Computed values

CoFe (space group Pm-3m), in shear on (110) along [1-11], other stresses relaxed by PBEsol → G (small strain) 72 GPa
SiH2Cl* on Co/Si-terminated CoSi(100) with Si* preadsorbed at 13.7 nm⁻², 1.17 nm² cell by rev-vdW-DF2 → net adsorbate charge (Bader partitioning of the electron density) -0.04 e, adsorption-induced work function change 0.20 eV, harmonic ν_max of the adsorbate 2161 cm-1
gaseous PCl2(NHtBu), name: (tert-butylamino)dichlorophosphine by binary-encounter-Bethe (BEB) theory on G0W0 levels//ωB97X-D3(BJ) (remark: not checked against measurements) → ⟨σ_ion v⟩ for Maxwellian electrons at kT_e = 2 eV 5.2e-16 m³/s, ⟨σ_ion v⟩ for Maxwellian electrons at kT_e = 3 eV 4.5e-15 m³/s, ⟨σ_ion v⟩ for Maxwellian electrons at kT_e = 5 eV 3.1e-14 m³/s, ⟨σ_ion v⟩ for Maxwellian electrons at kT_e = 10 eV 1.7e-13 m³/s
exchange reaction MoO2Br2(g) + GeH4(g) → MoH(O)2Br(g) + GeH3Br(g) by transition-state theory with Eckart tunneling on CCSD(T)//ωB97X-D3(BJ) (remark: not checked against measurements; its basis overbinds saddles with such heavy atoms, so the barrier is probably too low) → base-10 logarithm of the limiting high-pressure rate constant k∞ in cm³ molecule⁻¹ s⁻¹ at 100 °C -30.5, base-10 logarithm of the limiting high-pressure rate constant k∞ in cm³ molecule⁻¹ s⁻¹ at 200 °C -26.8, base-10 logarithm of the limiting high-pressure rate constant k∞ in cm³ molecule⁻¹ s⁻¹ at 300 °C -24.4, base-10 logarithm of the limiting high-pressure rate constant k∞ in cm³ molecule⁻¹ s⁻¹ at 400 °C -22.7
one F atom on free-standing monolayer h-BN with a single N vacancy, the relaxed defect's two sides differ, and one is called the upper, at the transition state for passing through by r2SCAN+rVV10 → total spin magnetic moment 0.00 μB, magnitude of the largest atomic moment opposing the main one, in its PAW sphere 0.37 μB, largest site-projected magnetic moment, absolute value within its PAW sphere 0.37 μB
wurtzite GaN, Si_Ga-Sc_Ga complex, charge +1, C1 symmetry, local vibrational mode: the 4th highest of 7, mainly a stretch of N-Si by r2SCAN (remark: may lie within the host's longitudinal optical band) → ²⁸Si→³⁰Si isotope shift of the harmonic frequency for the defect's Si atom -4.6 cm-1, ν_harm(¹⁵N) − ν_harm(¹⁴N) for substitution of one N at a distance of 1.79 Å from the defect Si -11.7 cm-1
zinc-blende GaP (space group F-43m), interstitial H, net spin 1 μB at charge 0 and 0 μB at charge -1, in a metastable form at charge 0 by HISS (remark: one charge is never the lowest (negative U); other motions may carry the capture; such barriers missed their lab check, and real ones can be far lower) → Marcus barrier height for electron trapping at the defect with charge 0 0.44 eV
HfZrO4 (space group Pc), C on O's site next to F on O's site, polar orthorhombic phase, Hf and Zr in alternate (001) planes, charge 0, spin 1/2, on the O site with 1 Hf and 2 Zr at a mean 2.11 Å and the O site with 2 Hf and 2 Zr at a mean 2.19 Å, about C1 symmetry, nucleus: O with 2 Zr at 2.13 to 2.25 Å and 2 Hf at 2.15 to 2.25 Å, 2.55 Å from the atom with the most spin by HSE06 (remark: this charge is never the stable one) → Fermi contact hyperfine coupling a_iso of ¹⁷O -29.5 MHz, anisotropic ¹⁷O hyperfine coupling constant b (A∥ = a + 2b) -9.09 MHz, e²qQ/h for ¹⁷O -1.18 MHz, ηQ 0.79, ∫(ρ↑ − ρ↓) dV over the atom's Voronoi cell 0.059 electrons, s-projected spin magnetization within the atom's PAW sphere 0.004 electrons
polar o-phase (Pca21) HfO2 (001) film with 6 layers of metal ions and vacuum on both sides, polar axis c, 1×2 cell, with 2 × (OH⁻ added on the positive face and H⁺ added on the negative face), doped with 2 In for Hf and 1 O vacancy per 52 Å² cell, dopants in the outermost cation layer at the polarization's positive face by r2SCAN+rVV10 (remark: not checked against measurements; includes a lasting rearrangement of the host) → mean doping-induced bond-vector change in cation layer 1 from the positive polar face 0.72 Å, mean doping-induced bond-vector change in cation layer 2 from the positive polar face 0.19 Å, mean doping-induced bond-vector change in cation layer 3 from the positive polar face 0.06 Å, mean doping-induced bond-vector change in cation layer 4 from the positive polar face 0.03 Å, mean doping-induced bond-vector change in cation layer 5 from the positive polar face 0.01 Å, mean doping-induced bond-vector change in cation layer 6 from the positive polar face 0.01 Å
an O vacancy holding one H in amorphous In-W oxide (In:W = 14:1), mean over sites, Fermi level at the conduction band minimum, against ½O2 and ½H2 by r2SCAN (remark: a learned potential made the glass; not checked against measurements; single trapped electrons weren't searched, and may be lower in hybrids) → defect formation energy, q = +1 2.72 eV
amorphous indium gallium oxide with an atomic In:Ga ratio of 1:5, O atom (bonded to 1 In and 2 Ga at 1.82 to 2.08 Å) (the higher in coupling of 2 such), defect-free, quenched sample 5 by r2SCAN with semicore states (remark: such values missed their lab check; a learned potential made the glass) → ¹⁷O quadrupolar coupling constant C_Q 5.30 MHz
the reaction Rh(EtCp)(cod)* → Rh(EtCp)* + cod* on Rh(211) precovered with 1.1 (EtCp) per nm², 1.78 nm² cell, cod: 1,5-cyclooctadiene by optB88-vdW//rev-vdW-DF2 (remark: the same calculation in rev-vdW-DF2 missed its lab check on clean surfaces' barriers; an adsorbate's ring lies on the surface, and has nearly left its metal; DFT didn't follow the whole path) → transition-state energy relative to the adsorbed reactant 0.34 eV
polar orthorhombic (Pca21) ZrO2 with Ge on 6.25% of the cation sites and Sn on 6.25% of the cation sites, stress-free, one quasi-random Zr28Ge2Sn2O64 cell, lowest unconstrained path found for polarization reversal in 32 formula units by r2SCAN (remark: not checked against measurements; the path passes a structure below both polar states) → energy barrier to polarisation reversal, ΔEb 0.9 meV per formula unit
monoclinic HfO2, Sn_Hf-S_O complex, charge +1, spin 1/2, on the O site with 3 Hf at a mean 2.08 Å, about C1 symmetry, nucleus: O with 4 Hf at 2.15 to 2.24 Å, 2.84 Å from the atom with the most spin by HSE06 (remark: this charge is never the stable one) → Fermi contact hyperfine coupling a_iso of ¹⁷O -11.4 MHz, anisotropic ¹⁷O hyperfine coupling constant b (A∥ = a + 2b) -6.23 MHz, e²qQ/h for ¹⁷O -0.64 MHz, ηQ 0.36, ∫(ρ↑ − ρ↓) dV over the atom's Voronoi cell 0.039 electrons, s-projected spin magnetization within the atom's PAW sphere 0.002 electrons
R3m-phase InGaZnO4 doped on the Zn site at Ce/(Ce + Zn) = 11.1 at.% (1.4×10²¹ Ce atoms/cm³), crystal with Ga and Zn in separate layers, periodic array of neutral dopants, at the undoped r2SCAN lattice, no spin-orbit coupling by TASK on r2SCAN geometries (remark: the same calculation in HSE06 missed its lab check) → rigid-band optical mass m*_opt along c of the undoped crystal at matched electron density 0.557 m₀, conductivity effective mass perpendicular to c (pristine host, rigid-band model, same electron density) 0.444 m₀
ZrSi2 (space group Cmcm), Mo on Si's site, the lowest of the inequivalent sites by RPBE on r2SCAN geometries (remark: not checked against measurements) → defect formation energy of dissolved Mo, chemical potentials fixed by bulk Mo and bulk Si 1.78 eV
hydroxylated α-cristobalite SiO2(101) (single silanols, 4.9 OH/nm²), band of the N-C stretch of CH3 bonded to N (one mode per cell) at the reacting site after the step O-HfCl3* + MeNH2 → O-HfCl2(NHMe)* + HCl (earlier: HfCl4 binds at O-H and loses Cl as HCl), 1.6 nm² cell by rev-vdW-DF2 (remark: such values missed their lab check in r2SCAN+rVV10; the product may have lower forms) → harmonic wavenumber 1054 cm-1
polar orthorhombic (Pca21) HfO2 with La on 3.12% of the cation sites and P on 3.12% of the cation sites, stress-free, one quasi-random Hf30LaPO64 cell, uniform polarization reversal with the polar and spacer layers swapping roles by r2SCAN+rVV10 (remark: not checked against measurements; another path to the same state is lower) → energy barrier to polarisation reversal, ΔEb 93.9 meV per formula unit
(001) face of silicon (2×1 structure, rest of the surface covered with H), band of the antisymmetric stretch of H bonded to B and Si (mixed with the symmetric stretch of H bonded to B and Si; one mode per cell) at the reacting site after the step B2H6(g) → BH3* + BH3(g) (at the two atoms of one dimer (bare Si and bare Ge)), 2.4 nm² cell by r2SCAN+rVV10 (remark: not checked against measurements; the product may have lower forms) → IIR per cell (E ⊥ surface) 3.4 km/mol
gas-phase reaction RuH2(PF3)4 → RuH2(PF3)3 + PF3 by a collision-limit estimate on ωB97M-V//PBE0-D3(BJ) with Lindemann falloff (remark: not checked against measurements) → log10 of an upper bound on the rate constant in s⁻¹ at 300 °C, in 100 Pa of N2 2.8
Ir_Mo in free-standing monolayer 2H-MoSe2 by dielectric-dependent range-separated hybrid r2SCAN (remark: a charge is only barely stable; such values missed their lab check) → (2+/+) defect level above the top of the valence band 0.11 eV, (2+/+) defect level below the bottom of the conduction band 2.32 eV, (+2/+1) charge transition level relative to the vacuum level -5.87 eV
single In atom adsorbed at the B step edge (triangular microfacet) of Zn(0001) by transition-state theory on RPBE with r2SCAN+rVV10's prefactor (remark: the same calculation in r2SCAN+rVV10 missed its lab check on barriers; the prefactor is assumed, and may be tenfold off; only a scale, as the barrier is under 3 kT) → rate constant k(400 °C) per path for descent of the step by the exchange mechanism 4.6e+10 s⁻¹
the aqueous cleavage of the Mo-O bond of MoO2(OH)-OMoO2OH (a cluster model of MoO3) by water, 4 further explicit waters, in pure water, hydrolysis by LC-ωPBE-D3(BJ)/SMD//B3LYP-D4 (remark: this method missed its lab check; includes the metal's uptake of water; the metal may hold too few waters; forms with a further bridge, which can be much lower, were left out) → relative Gibbs energy of the pre-reactive complex (25 °C, separated reactants as zero) -4.7 kJ mol⁻¹, relative Gibbs free energy of the Mo–O cleavage TS at 25 °C (separated reactants = 0) 20.0 kJ mol⁻¹, ΔGPC relative to isolated reactants (T = 25 °C) 12.0 kJ mol⁻¹
the aqueous oxidation of the Si-Ge bond of Si(GeH3)3-GeH3 (a cluster model of SiGe) by ClO⁻, 3 further explicit waters, etchant at 1 mol/L, one-step oxidation by LC-ωPBE-D3(BJ)/SMD//B3LYP-D4 (remark: this method missed its lab check; only the oxidant's O transfer was searched, and its Cl transfer may be much faster; ωB97M-V's barriers for Ge and SiGe are far above those from measured etch rates) → free energy of activation ΔG_act (25 °C, max. rise from reactants or any prior minimum) 102.1 kJ mol⁻¹, log10 k (Eyring, per bond, k in s⁻¹, 25 °C, 1 M etchant) -5.1
F-43m phase of BAs with Ge-for-As substitution at 6.25% of the As positions (doping level 2.3×10²¹ cm⁻³), periodic array of neutral dopants, at the undoped r2SCAN lattice, no spin-orbit coupling by HSE06 on r2SCAN geometries (remark: this method missed its lab check) → m_opt (pristine host, rigid-band model, equal hole density) 0.380 m₀, bare plasma frequency ωp of the pristine host under rigid-band p-type doping to the same carrier density 2.88 eV
amorphous Si3N4 terminated with 4.3 F atoms and 4.3 NH groups per nm², etch step (*N)2(*NH)SiF + HF(g) + NH3(g) → (*N)(*NH)SiF2 + *NH + NH3(g) (HF breaking the Si-N back bond (to *N), with NH3 as the proton's relay), at the Si that starts bonded to F at 1.59, N at 1.69, N at 1.80 and N at 1.84 Å, whose 1.84 Å bond breaks, 1.16 nm² cell by rev-vdW-DF2//r2SCAN+rVV10 (remark: r2SCAN+rVV10 missed its lab check on barriers; its edge-sharing tetrahedra may be unusually reactive; one patch of a glass that a learned potential made; one site of one small amorphous model; the surface is metastable, as it has a lower form) → activation barrier from an intermediate 0.46 eV, ΔE‡ measured from the separated reactants -1.01 eV, reverse activation barrier with respect to the adsorbed final state 1.38 eV, maximum energy increase from any state to any later state along the reaction path, counting desorption 0.47 eV
W/o-Hf0.5Zr0.5O2/W stack in short circuit ((001)-oriented Pca2_1 film, (110)-oriented metal), 8 cation planes thick, ordered alloy, bcc W strained to fit the film, abrupt single-domain model, polarization counted from cubic fluorite, with Ti in place of the metal of the electrode's first plane at its top interface, at the top electrode by LDA on r2SCAN+rVV10 geometries (remark: the same calculation in r2SCAN+rVV10 missed its lab check; a band edge is near the Fermi level in r2SCAN+rVV10, so carriers may spill into the film; electrons in the film probably pin an interface's barrier; includes any change in the interface's bonding) → Φn(P away from electrode) − Φn(P toward electrode) 0.67 eV
4H-SiC (space group P63mc), O_C-Mg_Si complex, 4H polytype, charge +1, spin 1/2, on the hexagonal site of C and the quasi-cubic site of Si, about C1 symmetry, nucleus: Si with 4 C at 1.85 to 1.89 Å, 1.85 Å from the atom with the most spin, the lower in isotropic coupling's size of 2 such by HSE06 → ∫(ρ↑ − ρ↓) dV over the atom's Voronoi cell -0.001 electrons, s-projected spin magnetization within the atom's PAW sphere -0.003 electrons, local p-channel spin population (PAW-sphere projection) -0.007 electrons, atomic d spin population ρd (PAW sphere) 0.009 electrons
H-terminated diamond(111) (one H per surface C atom), loss peak (mostly the C-H stretch of CH bonded to three C) in the infrared difference spectrum (after less before, reacting groups only, field normal to the surface, 20 cm-1 line width) of the step C-H* + Hf(NMe2)4 → C-Hf(NMe2)3* + HNMe2, 0.9 nm² cell by r2SCAN+rVV10 (remark: not checked against measurements; the product may have lower forms) → loss of infrared intensity per cell, expressed as that of a single line of equal height 54 km/mol
clean W(110) surface after uptake of 10.6 I atoms/nm², reaction I(g) → I(surface), 0.85 nm² cell by r2SCAN+rVV10 (remark: this method missed its lab check; a rebuilt layer, which a real surface needn't reach) → mean ΔE_rxn from zero up to this coverage -2.50 eV
the aqueous cleavage of the Ge-O bond of Ge(GeH3)2(OH)-OGeH3 (a cluster model of germanium's native oxide) by acid hydrolysis with H3O⁺, 3 further explicit waters, etchant at 1 mol/L, associative path by ωB97M-V/SMD//B3LYP-D4 (remark: this method missed its lab check) → free energy of activation ΔG_act (25 °C, max. rise from reactants or any prior minimum) 30.9 kJ mol⁻¹, log10 k (Eyring, per bond, k in s⁻¹, 25 °C, 1 M etchant) 7.4, log10 of the dilute-limit bimolecular TST rate constant per bond in M⁻¹ s⁻¹ at 25 °C 7.4
tetragonal Ir1 O2 (space group P42/mnm), beryllium diffusing by the vacancy mechanism, on Ir's site, paired with a vacancy of Ir by PBEsol on r2SCAN geometries (remark: not checked against measurements; a structure wasn't relaxed in its final electronic state; a lower path may be missing; activation energies built on it missed their lab check) → migration energy along [1-10] 3.66 eV, upper limit on the migration energy for diffusion in all three dimensions 4.13 eV, energy of the highest solute–vacancy exchange transition state above the lowest-energy solute–vacancy pair 3.77 eV